| Formula | Symmetry | System | Theory | Remark | Result |
|---|---|---|---|---|---|
| Ta2WRu | P4/mmm | -1.5% axial strain in the [110] direction | PET-OMat-S (machine-learned potential) | without LO-TO splitting | highest optical phonon frequency at Γ 205 1/cm |
| CaMgMn2Bi4 | Pmm2 | pressurized to 2 GPa | PET-OMat-S (machine-learned potential) | - | volume per atom 25.1 Å^3/atom |
| Sb2Te3 | - | sheet | PBE | without LO-TO splitting | highest optical phonon frequency at Γ 170 1/cm |
| InBAsSb | R3m | - | PBE | - | lowest optical-branch frequency at the BZ center (negative for an imaginary mode) 51.94 1/cm |